Calculations on the reaction CHCHC* → CCHC* + H* on Rh(111) precovered with 2.0 CN per nm² (1.01 nm² cell) with rev-vdW-DF2 (remark: not checked against measurements) yield a reaction energy (each species adsorbed separately) of 0.35 eV.
With r2SCAN+rVV10 on rescaled rev-vdW-DF2 geometries, we obtain for subsurface N_i in CuAl2(001) (θ phase, Al termination) (1.4 N atoms/nm², most stable site 2.15 to 5 Å deep) (remark: the same calculation in rev-vdW-DF2 missed its lab check on pure metals) an absorption energy (N taken from gaseous NH3 minus 3/2 H2, negative if exothermic) of -0.11 eV and an energy relative to N on the surface of 0.50 eV.
With ωB97M-V//ωB97X-D3(BJ), we obtain for the silylation channel of the gas-phase Rh(CH2CHCH2)3 + SiH2Cl2 reaction leading to Rh(CH2CHCH2)2(SiHCl2) + CH3CHCH2 (remark: not checked against measurements) a reaction enthalpy at 298 K of -82.5 kJ/mol, a Gibbs energy of reaction at 100 °C and 1 bar of -89.2 kJ/mol, a Gibbs energy of reaction at 200 °C and 1 bar of -90.4 kJ/mol, a Gibbs energy of reaction at 300 °C and 1 bar of -91.4 kJ/mol and a Gibbs energy of reaction at 400 °C and 1 bar of -92.3 kJ/mol.
With r2SCAN + Boltzmann transport with a constant mean free path, we obtain for 1T-Nb2CS2 (r2SCAN structure) (remark: this method missed its lab check; without dispersion, so weakly bound layers or chains may lie too far apart; so anisotropic that a polycrystal's value can lie far from the mean; numerically unsure, as it hardly conducts in one direction) an ordinary weak-field Hall coefficient at 295 K (negative if electron-like) (field along a) of -3.54 ×10⁻¹⁰ m³/C, an ordinary weak-field Hall coefficient at 295 K (negative if electron-like) (field along c) of -6.21 ×10⁻¹⁰ m³/C and an ordinary weak-field Hall coefficient at 295 K (negative if electron-like) (averaged over directions) of -4.43 ×10⁻¹⁰ m³/C.
With optB88-vdW//rev-vdW-DF2, we obtain for the reaction 1/2 Ru(s) + N2O(g) → 1/2 RuO2(s) + N2(g) (remark: not checked against measurements) an electronic reaction energy of -2.26 eV, a reaction free energy with each gas at 1 bar (200 °C) of -2.21 eV, a reaction free energy with each gas at 1 bar (300 °C) of -2.19 eV and a reaction free energy with each gas at 1 bar (400 °C) of -2.17 eV.
Calculations on ScPtZn in Cmcm (r2SCAN structure, axes a < c < b) with HSE06 + Boltzmann transport with a constant mean free path (remark: the same calculation in r2SCAN missed its lab check) yield an apparent carrier density from the size of the mean Hall coefficient at 295 K of 9.76 ×10²² cm⁻³ and a Hall mobility at 295 K per nm of mean free path of 0.483 cm²/(V s).
With HSE06 on r2SCAN geometries, we obtain for bulk GaAs (F-43m) in which Si substitutes for 6.25% of the Ga (N_Si = 1.4×10²¹ cm⁻³) (periodic array of neutral dopants, at the undoped r2SCAN lattice, no spin-orbit coupling) (remark: not checked against measurements) a shift of the valence band edge on doping (aligned at the host's cores) of -0.095 eV, a spectral weight kept by the valence band edge of 98 %, a share of the valence band edge on Si of 0.8 %, a shift of the conduction band edge on doping (aligned at the host's cores) of -0.180 eV, a spectral weight kept by the conduction band edge of 96 % and a share of the conduction band edge on Si of 4.6 %.
Calculations on the reaction H2 → H* + H* on Cu2O(100) with 5.6 bridging OH per nm² (a model of copper's native oxide) (1.43 nm² cell, gas at 10 Pa) with transition-state theory on optB88-vdW//r2SCAN+rVV10 (remark: r2SCAN+rVV10 missed its lab check on barriers; a higher saddle may lie on the way; a lower path may exist; the product can fall back, so it assumes a further step that takes 1 s; with estimated vibrations) yield a log10 of the net rate per site in s⁻¹, ignoring competing reactions (150 °C) of -14.7, a log10 of the net rate per site in s⁻¹, ignoring competing reactions (250 °C) of -13.7, a log10 of the net rate per site in s⁻¹, ignoring competing reactions (350 °C) of -13.4 and a log10 of the net rate per site in s⁻¹, ignoring competing reactions (450 °C) of -13.2.
Calculations on the reaction O-H* + O-Hf(NEtMe)3* → (O)2Hf(NEtMe)2* + HNEtMe (later ligand exchange; following O-H* + Hf(NEtMe)4 → O-Hf(NEtMe)3* + HNEtMe; the grafted Hf is bonded to two O and one OH of the surface) on amorphous HfO2 with 6.7 OH per nm² (1.19 nm² cell) with HSE06-D3(BJ)//r2SCAN+rVV10 (remark: r2SCAN+rVV10 missed its lab check on barriers; one patch of a glass that a learned potential made) yield an activation barrier (from the start of the path) of 0.28 eV and a reverse barrier (from the adsorbed products) of 0.39 eV.
Calculations on a surface Si atom (bonded to 4 Ni and Si, and to Al of the adsorbate; 0.1 Å above the adsorbate-free surface's top heavy atom; one of 2 alike) beside reacted AlHMe2 (split into CH4Al (on Ni and Si) and CH3 (on Si)) on clean NiSi(010) surface (indexed in Pnma with b as the shortest axis) (coverage 0.89 per nm²) with r2SCAN ΔSCF on r2SCAN+rVV10 geometries (remark: its lab check passed, but had no case like this; the thin slab distorts; the surface is metastable, as it has a lower form; other products may be lower) yield a core-level Si 2p3/2 binding energy (from the Fermi level, calibrated to one measured line) of 98.73 eV, a core-level Si 2p3/2 binding-energy shift (relative to the substrate's own line) of -0.84 eV, an initial-state part of the Si 2p3/2 shift (relative to the substrate's own line) of -0.67 eV and a final-state (screening) part of the Si 2p3/2 shift (relative to the substrate's own line) of -0.17 eV.
Calculations on polar orthorhombic Hf0.5Zr0.5O2 containing Si on 3.12% of cation sites and uncompensated V_O on 1.56% of O sites (stress-free, one quasi-random Zr16Hf15SiO63 cell, lowest unconstrained path found for polarization reversal in 32 formula units) with HSE06 on r2SCAN+rVV10 geometries (remark: the saddle is unconfirmed) yield a theoretical band gap (at the transition state) of 3.27 eV.
Calculations on an O atom (bonded to 2 In and 1 Zn; to 2 In, 1 Ga and 1 Zn without the defect; 3.02 Å from the defect) at an O vacancy (charge +2; the missing O was bonded to 2 In and 1 Ga; nearest metals Ga at 2.4 Å, In at 2.5 Å, In at 2.5 Å, Ga at 3.0 Å and Zn at 3.1 Å) in InGaZnO4 (amorphous) with HSE06 on r2SCAN geometries (remark: such values missed their lab check; a learned potential made the glass) yield a quadrupole coupling C_Q of ¹⁷O of 5.09 MHz.